{"formula": "N–Mg pair (neutral atoms, isolated)", "case": "lowest electronic state found, interaction energy divided by the bare nuclear Coulomb repulsion", "xc": "scalar-relativistic r2SCAN", "remark": "not checked against measurements", "screening function (0.3 Å apart)": 0.227, "screening function (0.35 Å apart)": 0.185, "screening function (0.4 Å apart)": 0.150, "screening function (0.45 Å apart)": 0.122, "screening function (0.5 Å apart)": 0.0993, "screening function (0.6 Å apart)": 0.0672}
{"formula": "an isolated pair of neutral Mg and Si atoms", "case": "lowest electronic state found, the interaction energy over the bare nuclei's repulsion", "xc": "scalar-relativistic r2SCAN", "remark": "not checked against measurements", "screening function (2.4 Å apart)": -0.00127}
{"formula": "Mg–Sc pair (neutral atoms, isolated)", "case": "lowest electronic state found, interaction energy divided by the bare nuclear Coulomb repulsion", "xc": "scalar-relativistic r2SCAN", "remark": "not checked against measurements", "screening function (0.15 Å apart)": 0.373, "screening function (0.2 Å apart)": 0.286, "screening function (0.25 Å apart)": 0.224, "screening function (0.3 Å apart)": 0.182, "screening function (0.35 Å apart)": 0.152, "screening function (0.4 Å apart)": 0.125}
{"formula": "Ar–Mn pair (neutral atoms, isolated)", "case": "lowest electronic state found, interaction energy divided by the bare nuclear Coulomb repulsion", "xc": "scalar-relativistic r2SCAN", "remark": "not checked against measurements", "screening function (1.8 Å apart)": 0.00102, "screening function (2 Å apart)": 0.000585, "screening function (2.2 Å apart)": 0.000367, "screening function (2.4 Å apart)": 0.000247, "screening function (2.6 Å apart)": 0.000173, "screening function (2.8 Å apart)": 0.000122}
{"formula": "an isolated pair of neutral Y atoms", "case": "lowest electronic state found, the interaction energy over the bare nuclei's repulsion", "xc": "scalar-relativistic r2SCAN", "remark": "not checked against measurements", "screening function (0.3 Å apart)": 0.130, "screening function (0.35 Å apart)": 0.101, "screening function (0.4 Å apart)": 0.0812, "screening function (0.45 Å apart)": 0.0667, "screening function (0.5 Å apart)": 0.0530, "screening function (0.6 Å apart)": 0.0347}
{"formula": "Sb–Ba pair (neutral atoms, isolated)", "case": "lowest electronic state found, interaction energy divided by the bare nuclear Coulomb repulsion", "xc": "scalar-relativistic r2SCAN", "remark": "not checked against measurements", "screening function (1.4 Å apart)": 0.00251, "screening function (1.5 Å apart)": 0.00189, "screening function (1.6 Å apart)": 0.00141, "screening function (1.8 Å apart)": 0.000749, "screening function (2 Å apart)": 0.000358, "screening function (2.2 Å apart)": 0.000121}
{"formula": "Sc–Ni pair (neutral atoms, isolated)", "case": "lowest electronic state found, interaction energy divided by the bare nuclear Coulomb repulsion", "xc": "scalar-relativistic r2SCAN", "remark": "not checked against measurements", "screening function (0.2 Å apart)": 0.257, "screening function (0.25 Å apart)": 0.197, "screening function (0.3 Å apart)": 0.151, "screening function (0.35 Å apart)": 0.119, "screening function (0.4 Å apart)": 0.0959, "screening function (0.45 Å apart)": 0.0787}
{"formula": "an isolated pair of neutral Br and Re atoms", "case": "lowest electronic state found, the interaction energy over the bare nuclei's repulsion", "xc": "scalar-relativistic r2SCAN", "remark": "not checked against measurements", "screening function (0.35 Å apart)": 0.0829, "screening function (0.4 Å apart)": 0.0648, "screening function (0.45 Å apart)": 0.0515, "screening function (0.5 Å apart)": 0.0409, "screening function (0.6 Å apart)": 0.0257, "screening function (0.7 Å apart)": 0.0168}